Computed values

chd adsorbed on Ru(0001) precovered with 1.9 C6H6 per nm², 1.59 nm² cell, chd: 1,3-cyclohexadiene | optB88-vdW//rev-vdW-DF2 (remark: the same calculation in rev-vdW-DF2 missed its lab check on clean surfaces) | binding energy to the surface (negative if bound) -1.66 eV
amorphous SiO₂ with 4.1 OH per 100 Å² of surface, tricarbonyl(trimethylenemethane)ruthenium adsorbed on a full inhibitor layer of HCOOH (bound by HCOOH + OH* → CHO2* + H2O; 4.1 per nm²), surface cell area 1.45 nm² | transition-state theory on HSE06-D3(BJ)//r2SCAN+rVV10 (remark: not checked against measurements; one patch of a glass that a learned potential made; the slab has a lower form; with estimated vibrations) | log10 of the rate constant for non-dissociative desorption in s⁻¹ at 150 °C 11.9 | log10 of the rate constant for non-dissociative desorption in s⁻¹ at 250 °C 13.0
amorphous InGaZnO₄ with a low mass density of 5.24 g cm⁻³, Ga atom (neighbours O at 1.84, 1.86 and 1.89 Å; H at 1.53 Å; nearest metal Zn at 2.85 Å; 1.53 Å from the defect) at an O vacancy holding one H (charge -1; as H on metal; the missing O was bonded to 2 In and 1 Ga; nearest metals In at 1.6 Å, In at 2.0 Å, In at 2.9 Å, In at 3.5 Å and Ga at 3.5 Å) | LAK ΔSCF on r2SCAN geometries (remark: not checked against measurements; a learned potential made the glass; metals trap two of the electrons, and in HSE06 such forms are almost never as stable as charge +1; without the cell's charged background, about 0.2 eV higher per unit of positive charge) | Ga 2p core-level binding energy shift relative to the Ga average in the defect-free film 0.34 eV